Simulation summary

Crystal  Symmetry  System  Functional  Remark  Result
Co4Pd3Ru  Immm  -  PBEsol  -  electron spin polarization in an energy window around E_F -25.17 %; largest local magnetic moment (spin contribution) 1.803 Bohr magnetons
infinite-layer CaCoO2  P4/mmm  at 4 GPa  AM05  -  electron spin polarization in an energy window around E_F -75.65 %; largest local magnetic moment (spin contribution) 1.657 Bohr magnetons
Ni1 Ti1  P31m  uniaxial strain ε = -2% along [0001]  r2SCAN  -  electron spin polarization in an energy window around E_F 22.59 %; largest local magnetic moment (spin contribution) 0.384 Bohr magnetons
OsCl2F6  R-3  -  LDA  -  electron spin polarization in an energy window around E_F 97.77 %; largest local magnetic moment (spin contribution) 1.423 Bohr magnetons
Ba1 Mo1 Se3  P6_3/mmc  -  r2SCAN  -  electron spin polarization in an energy window around E_F 67.16 %; largest local magnetic moment (spin contribution) 1.404 Bohr magnetons
Co3 Fe3 Ni1  I4mm  ε_biax = +2.4% in the (110) plane, all other strains zero  r2SCAN  -  electron spin polarization in an energy window around E_F -61.73 %; largest local magnetic moment (spin contribution) 2.969 Bohr magnetons; strain energy E_s 15.21 meV/atom; mean in-plane stress (negative in compression) 8.584 GPa
Fe4 Ga1 Sc5  P4/mmm  -  r2SCAN  -  electron spin polarization in an energy window around E_F -50.46 %; largest local magnetic moment (spin contribution) 2.568 Bohr magnetons
Co1 Ir5 Si3  I-4m2  -  HSE06  doubtful  electron spin polarization in an energy window around E_F 3.09 %; largest local magnetic moment (spin contribution) 1.695 Bohr magnetons
Cr2 Hf1 N5 Ti2  R-3m  -  PBEsol  not the ground state; doubtful  electron spin polarization in an energy window around E_F -7.77 %
Fe6 Ga2 N1  P4/mmm  -  PBEsol  -  electron spin polarization in an energy window around E_F -40.65 %; largest local magnetic moment (spin contribution) 2.247 Bohr magnetons; magnetocrystalline anisotropy K per atom (K > 0 for an easy axis) -0.009 meV/atom; magnetocrystalline anisotropy constant K (K > 0 for an easy axis) -0.133 MJ/m³; atomic orbital magnetic moment (most magnetic element) 0.039 Bohr magnetons
CsTiS2  R3m  -  r2SCAN  -  electron spin polarization in an energy window around E_F 96.02 %; G_VRH 31.34 GPa; Hill-averaged Young's modulus 76.67 GPa; c11 77.51 GPa; c12 11.68 GPa; c13 34.00 GPa
Ti5Co4Ag  P4/mmm  +1% uniaxial strain along [110]  PBEsol  -  electron spin polarization in an energy window around E_F 11.00 %; uniaxial stress (tension positive) 1.300 GPa
Co3 Re1  P6_3/mmc  lattice fixed to that of ReIr3  r2SCAN  -  electron spin polarization in an energy window around E_F -29.69 %; largest local magnetic moment (spin contribution) 1.871 Bohr magnetons
Co1 Mn2 O4 S2  Cm  uniaxial strain ε = +0.8% along [010]  r2SCAN+rVV10  doubtful  electron spin polarization in an energy window around E_F -35.16 %
Pd1 Sb1 U1  P6_3/mmc  -  r2SCAN  -  electron spin polarization in an energy window around E_F 44.55 %; largest local magnetic moment (spin contribution) 2.537 Bohr magnetons
Ca1 Mn2 P2  P-3m1  -  HSE06  -  electron spin polarization in an energy window around E_F 29.35 %; largest local magnetic moment (spin contribution) 3.086 Bohr magnetons
Fe1 H1 O1 Se1  Pm  ε_biax = -3% in the (010) plane, all other strains zero  PBEsol  doubtful  electron spin polarization in an energy window around E_F 4.27 %
Co5 Mg1 V4  P4/mmm  -  r2SCAN  -  electron spin polarization in an energy window around E_F 76.56 %
Cl6 Cu1 Ni1 Rb2  P-3m1  ε_biax = +2% in the (0001) plane, all other strains zero  r2SCAN  doubtful  electron spin polarization in an energy window around E_F -100 %
Fe1 Ir8  I4/mmm  -  r2SCAN+rVV10  -  electron spin polarization in an energy window around E_F 13.37 %; largest local magnetic moment (spin contribution) 3.086 Bohr magnetons
Ba3 O6 Ru1  C2/m  -  LDA  doubtful: the smearing may have much effect on the result  electron spin polarization in an energy window around E_F 73.82 %; largest local magnetic moment (spin contribution) 1.030 Bohr magnetons
Co1 Fe3 Ta2  R-3m  magnetic ordering: UUD  PBEsol  doubtful  electron spin polarization in an energy window around E_F 4.96 %
Cr3 Fe1  Cmcm  under biaxial strain of -1.6% in the (001) plane  PBEsol  -  electron spin polarization in an energy window around E_F 50.38 %; largest local magnetic moment (spin contribution) 1.041 Bohr magnetons; strain energy E_s 8.670 meV/atom; mean in-plane stress (negative in compression) -7.904 GPa
Co1 Se5 Ta1  Cmcm  lattice fixed to that of TaCoTe5  LDA  -  electron spin polarization in an energy window around E_F -56.78 %; largest local magnetic moment (spin contribution) 1.232 Bohr magnetons